First-principles data

structural model 2 of the Si(001)/SiO2 interface, Si dangling bond (backed by three Si, a centre of the Pb family) with added F near the interface, z = 1.3 Å into Si, with z = 0 at interface 2 by hybrid DFT (HSE06) (remark: one site in one model; the site was built around H, so may be tight; a lower structure may be missing; not checked against measurements) => fluorine binding energy at εF = ε_VBM(Si), taking interstitial F at a depth of 7.2 Å in Si as the reference (positive when binding is favourable) 2.29 eV, energy required to move the bound F to an interstitial site 7.2 Å into the Si when the Fermi level lies at mid-gap of Si 2.85 eV, binding energy relative to interstitial F at a depth of 7.2 Å in the Si (positive if bound) with the Fermi level at the Si conduction band minimum 2.29 eV